Computed values

crystal; space group; system; method; remark; result
aqueous conversion of [Cu(C2H3O2)(H2O)5]⁺ (octahedral, doublet, ligand bound by 1 carboxyl O) to [Cu(C2H3O2)(H2O)3]⁺ (square pyramidal, doublet, ligand bound by 2 carboxyl O); -; "balanced by liquid water; ligand, in any protonation state: acetate"; r2SCAN-D4/SMD//B3LYP-D4 with no outer waters; not checked against measurements; standard Gibbs free energy change at 25 °C 4.8 kJ/mol
CH2OH adsorbed on CH2CHCH2-precovered Rh(111) with 3.0 CH2CHCH2 per nm²; -; supercell area of 1.01 nm²; rev-vdW-DF2; -; "shortest C–Rh bond length between adsorbate and surface 2.06 Å; shortest O–Rh bond length between adsorbate and surface 2.27 Å; C-H bond length of the adsorbed species 1.10 Å; C-O bond length of the adsorbed species 1.46 Å; O-H bond length of the adsorbed species 0.98 Å"
gas-phase ion-pair formation e⁻ + SnH3(NMe2) → SnH2(NMe2)⁺ + H⁻ + e⁻; -; -; ωB97M-V//ωB97X-D3(BJ); not checked against measurements; 0 K thermochemical threshold energy 8.88 eV
benzene adsorbed on bare NiSi(010), in the setting Pnma, whose b is the shortest axis; -; intact molecule, surface coverage 0.89 nm^-2; rev-vdW-DF2; "may include a relaxation of the slab itself; the thin slab distorts; the surface is metastable, as it has a lower form"; shortest bond from adsorbate C to surface Ni 2.11 Å
self-diffusion along the symmetrical Σ9 (221)[1-10] tilt boundary in face-centered cubic silver; -; -; r²SCAN; this method missed its lab check; "Arrhenius activation energy for diffusion along [1-10], including any point-defect formation term 0.71 eV; Arrhenius activation energy for diffusion along [11-4], including any point-defect formation term 0.71 eV"
isolated neutral H–Rh atom pair; -; head-on impact, CM-frame energies, lowest electronic state obtained; scalar-relativistic PBE0; not checked against measurements; "r_min(E = 1 eV) 1.079 Å; r_min(E = 3 eV) 1.011 Å; r_min(E = 10 eV) 0.874 Å; r_min(E = 30 eV) 0.704 Å; r_min(E = 100 eV) 0.509 Å; r_min(E = 300 eV) 0.3434 Å"
tetragonal (P42/nmc) ZrO2 with La on 6.25% of the cation sites and compensating vacancies on 1.56% of the O sites, with the dopants filling adjacent cation planes in turn, normal to the polar phase's b axis; -; stress-free, Zr30La2O63 cell; LDA; not checked against measurements; "shortest edge length of the pseudo-cubic unit cell 5.075 Å; intermediate edge length of the pseudocubic cell 5.096 Å; longest pseudocubic lattice parameter 5.100 Å"
monoclinic HfO2; P21/c; Ti on Hf's site next to interstitial H, charge +1; r²SCAN; such values missed their lab check; "initial-state shift in O 1s core-electron binding energy (ΔCEBE) from its perfect-crystal value, for a single atom 1.2 Å from the defect center 1.68 eV; O 1s binding energy shift from the defect-free crystal in the initial-state approximation, for one atom 1.9 Å from the defect centre (lower value of 2 site types at this distance) 0.13 eV; initial-state O 1s core-level shift (CLS, binding-energy scale) from pristine bulk for one atom in the shell 1.9 Å from the defect center, higher in value of the shell's 2 site classes 0.23 eV; initial-state shift in O 1s core-electron binding energy (ΔCEBE) from its perfect-crystal value, for a single atom 2.2 Å from the defect center 0.33 eV; initial-state shift in O 1s core-electron binding energy (ΔCEBE) from its perfect-crystal value, for a single atom 2.5 Å from the defect center 0.77 eV; initial-state shift in O 1s core-electron binding energy (ΔCEBE) from its perfect-crystal value, for a single atom 2.8 Å from the defect center 0.48 eV"
O vacancy with 2 N in place of 2 O beside it near the interface of amorphous Al2O3 on bixbyite In2O3(001); -; 0.0 Å away from interface 1, within the bixbyite In2O3; HSE06; "one site in one model; one charge is only metastable; the defect moves or rebonds away from this site; includes a wider rearrangement of the stack; this method missed its lab check"; "+3/0 ionization level above the VBM of bixbyite In2O3 2.99 eV; +2/+1 ionization level above the VBM of bixbyite In2O3 4.17 eV"
an extra In atom in amorphous Si2N2O; -; charge +1, mean over cells' lowest sites; r²SCAN; a learned potential made the glass; "q_Bader(In) 0.85 e; net spin magnetization 0 μB"
interstitial H in a non-crystalline In-Ga-Zn mixed oxide (In:Ga:Zn = 2:1:3 by moles of metal); -; -; HSE06 (relaxed in HSE06); "a learned potential made the glass; not checked against measurements; in r2SCAN it would probably ionise first at some sites"; lowest single-hop barrier, standard deviation over sites (q = -1, H moves among the metals) 0.26 eV
Cu(111) (clean surface); -; "tricarbonyl(trimethylenemethane)ruthenium adsorbed on a full inhibitor layer of benzotriazole (bound by benzotriazole → C6H4N3* + ½ H2; 4.7 per nm²), 10 Pa gas pressure, 1.48 nm² cell"; transition-state theory on optB88-vdW//r2SCAN+rVV10; "not checked against measurements; with estimated vibrations"; log10 of the fractional coverage of physisorbed or chemisorbed intact molecules in equilibrium with the gas at 250 °C, not counting reactions -9.1